Computed values

compound  system  theory  remark  result
an O dangling bond (backed by one Si) near the interface of SiO2 on Si(110)  5.8 Å into the amorphous SiO2 from interface 1  TASK  one site in one model; one charge is only metastable; the same calculation in HSE06 missed its lab check  transition level above valence band of Si (0/-1) -0.36 eV
interstitial hydrogen near the interfaces of a HfO2/SiO2 bilayer dielectric on Si(110)  2.7 Å into the amorphous SiO2 from interface 4, the lower (110) face of Si against SiO2, bonded to 1 O at charge +1, bonded to 1 H at charge -1  HISS  one site in one model; a metastable level in HSE06; the defect moves or rebonds away from this site; its depth differs with its charge; the same calculation in HSE06 missed its lab check  transition level above valence band of Si (+1/0) 1.10 eV
oxygen vacancy near the HfO2/Si(001) interface  interface 1: HfO2/top Si(001) face, depth into amorphous HfO2: 6.5 Å, site coordination: 3 Hf  r2SCAN meta-GGA  one site in one model; a lower structure may be missing; the same calculation in HSE06 missed its lab check  transition level above valence band of Si (+2/+1) 0.60 eV
interstitial H in the Si4O5N2/Si(001) interface region  d = 1.3 Å into Si from interface 1, 1-fold Si coordination for q = +1, 1-fold for q = -1  r2SCAN meta-GGA  one site in one model; includes a wider rearrangement of the stack; not converged with the cell's size; its depth differs with its charge; the same calculation in HSE06 missed its lab check  transition level above valence band of Si (+1/-1) 0.24 eV
N vacancy with added 2 H near the interface of Si3N4 on Si(001)  0.1 Å from interface 1 on the Si side  TASK  one site in one model; one charge is only metastable; the same calculation in HSE06 missed its lab check  transition level above valence band of Si (0/-1) 1.10 eV
O vacancy near the interface of Hf0.5Zr0.5O2 on SiO2 on Si(001)  2.2 Å deep in a-SiO2 from interface 1 with the top (001) surface of Si, 2-fold Si-coordinated site  r2SCAN meta-GGA  one site in one model; one charge is only metastable; not converged with the cell's size; the same calculation in HSE06 missed its lab check  transition level above valence band of Si (+2/+1) -1.25 eV; transition level above valence band of Si (+1/0) -1.05 eV